Simulation summary

Formula; Symmetry; System; Theory; Remark; Result
tetragonal TiNb2; I4/mmm, #139; (101)-oriented surface, 12.4 Å film; DFT (LDA); -; electronic DOS in a window of about ±0.2 eV centered on the Fermi energy 1.259 states/eV per atom
tetragonal V5RhPt4; P4/mmm, #123; -; vdW-DF3-opt1; -; electronic DOS in a window of about ±0.2 eV centered on the Fermi energy 0.815 states/eV per atom
tetragonal FeRhCo2; I-4m2, #119; (100)-oriented surface, 3.6 Å film; DFT-PBEsol; -; "electronic DOS in a window of about ±0.2 eV centered on the Fermi energy 1.405 states/eV per atom; spin polarization near EF -63.32 %; maximum local spin moment 3.021 μ_B"
tetragonal Hf2Au3Cu; P4mm, #99; (110)-oriented surface, 9.8 Å film; DFT-PBEsol; doubtful; electronic DOS in a window of about ±0.2 eV centered on the Fermi energy 0.354 states/eV per atom
orthorhombic Zr3CP; Cmcm, #63; (100)-oriented surface, 3.4 Å film; BLYP; -; electronic DOS in a window of about ±0.2 eV centered on the Fermi energy 1.072 states/eV per atom
rhombohedral CoNi2Zn; R-3m, #166; -; DFT (LDA); -; "electronic DOS in a window of about ±0.2 eV centered on the Fermi energy 1.052 states/eV per atom; average Fermi velocity 3.004 10⁵ m/s; spin polarization near EF -59.78 %; maximum local spin moment 1.693 μ_B"
C40 TiSi2; P6222; (0001) surface, 10.9 Å film; DFT-r2SCAN; -; electronic DOS in a window of about ±0.2 eV centered on the Fermi energy 0.421 states/eV per atom
orthorhombic La3B4; Immm, #71; -; DFT-HSE06; -; electronic DOS in a window of about ±0.2 eV centered on the Fermi energy 0.520 states/eV per atom
GdPdSb; -; slab cut parallel to the (10-10) plane, about 8 Å thick; LDA+U; -; "electronic DOS in a window of about ±0.2 eV centered on the Fermi energy 0.299 states/eV per atom; spin polarization near EF 34.81 %; maximum local spin moment 6.931 μ_B"
tetragonal LaPd4Ge2; P42/mnm, #136; (001)-oriented surface, 5.9 Å film; DFT-PBEsol; -; electronic DOS in a window of about ±0.2 eV centered on the Fermi energy 0.770 states/eV per atom
tetragonal MgY2Sc; P4mm, #99; (110)-oriented surface, 14.9 Å film; DFT-PBEsol; -; electronic DOS in a window of about ±0.2 eV centered on the Fermi energy 1.574 states/eV per atom
hexagonal Nb2PtAl3; P63/mmc, #194; (10-10)-oriented surface, 4.5 Å film; DFT-PBEsol; -; electronic DOS in a window of about ±0.2 eV centered on the Fermi energy 0.973 states/eV per atom
Zr2ZnAl; -; slab cut parallel to the (100) plane, about 11 Å thick ({110} on the underlying tetragonal axes); AM05; -; electronic DOS in a window of about ±0.2 eV centered on the Fermi energy 0.967 states/eV per atom
trigonal YHf2N3; P-3m1, #164; (11-20)-oriented surface, 4.9 Å film; DFT-PBEsol; -; electronic DOS in a window of about ±0.2 eV centered on the Fermi energy 0.656 states/eV per atom
orthorhombic In4GeS3; Pmmn, #59; (001)-oriented surface, 8.5 Å film; DFT-PBEsol; -; electronic DOS in a window of about ±0.2 eV centered on the Fermi energy 0.171 states/eV per atom
monoclinic AgBi2F8; C2/m, #12; (110)-oriented surface, 7.0 Å film; DFT-HSE06; -; electronic DOS in a window of about ±0.2 eV centered on the Fermi energy 0.348 states/eV per atom
monoclinic Sc2Co2Si; C2/c, #15; -; TASK; -; electronic DOS in a window of about ±0.2 eV centered on the Fermi energy 0.784 states/eV per atom
9R copper; -; -; rev-vdW-DF2; -; "electronic DOS in a window of about ±0.2 eV centered on the Fermi energy 0.317 states/eV per atom; average Fermi velocity 9.860 10⁵ m/s"
PdAu4Ag4; I4/mmm; (001) surface, 8.0 Å film; DFT-HSE06; doubtful: the k-mesh, or the interpolation on it, may be too coarse; electronic DOS in a window of about ±0.2 eV centered on the Fermi energy 0.243 states/eV per atom
orthorhombic MgPdAu6; Fmmm, #69; (110)-oriented surface, 4.7 Å film; DFT-HSE06; -; electronic DOS in a window of about ±0.2 eV centered on the Fermi energy 0.220 states/eV per atom
hexagonal HfNiAl; P-62m, #189; (10-10)-oriented surface, 11.8 Å film; DFT-PBEsol; -; electronic DOS in a window of about ±0.2 eV centered on the Fermi energy 0.595 states/eV per atom
tetragonal Ir3Ga2Al; P4/mmm, #123; (110)-oriented surface, 8.5 Å film; DFT-HSE06; doubtful; electronic DOS in a window of about ±0.2 eV centered on the Fermi energy 0.352 states/eV per atom
tetragonal La3CoBi; I4/mcm, #140; -; WC; -; electronic DOS in a window of about ±0.2 eV centered on the Fermi energy 0.631 states/eV per atom
LuAg4; I4/m; -; vdW-DF; -; electronic DOS in a window of about ±0.2 eV centered on the Fermi energy 0.336 states/eV per atom
rhombohedral Ni2Cu2Al3; R3m, #160; (11-20)-oriented surface, 4.0 Å film; DFT-PBEsol; -; electronic DOS in a window of about ±0.2 eV centered on the Fermi energy 0.893 states/eV per atom
BaPdZnAl; R3m; -; DFT-PBEsol; -; "electronic DOS in a window of about ±0.2 eV centered on the Fermi energy 0.726 states/eV per atom; average Fermi velocity 4.906 10⁵ m/s; GH 19.72 GPa; E_VRH 52.70 GPa; second-order elastic constant C11 122.3 GPa; second-order elastic constant C12 49.00 GPa"
monoclinic RhPt8Pd2; C2/m, #12; (100)-oriented surface, 13.6 Å film; r2SCAN+SOC; -; electronic DOS in a window of about ±0.2 eV centered on the Fermi energy 1.570 states/eV per atom
TiV2; -; slab cut parallel to the (110) plane, about 9 Å thick, with Sc for the outermost Ti; DFT-HSE06; -; electronic DOS in a window of about ±0.2 eV centered on the Fermi energy 1.030 states/eV per atom
tetragonal VFeGa; I4mm, #107; (110)-oriented surface, 14.1 Å film; r2SCAN+rVV10; -; electronic DOS in a window of about ±0.2 eV centered on the Fermi energy 0.751 states/eV per atom
hexagonal Hf6Sn2Ge; P-62m, #189; (10-10)-oriented surface, 6.5 Å film; DFT-r2SCAN; -; electronic DOS in a window of about ±0.2 eV centered on the Fermi energy 1.170 states/eV per atom
Hf3TiP4; -; slab cut parallel to the (11-20) plane, about 7 Å thick, with As for the outermost P; HSEsol; -; electronic DOS in a window of about ±0.2 eV centered on the Fermi energy 0.427 states/eV per atom
tetragonal LaPdBi2; P4/nmm, #129; (100)-oriented surface, 9.3 Å film; DFT-HSE06; -; electronic DOS in a window of about ±0.2 eV centered on the Fermi energy 0.477 states/eV per atom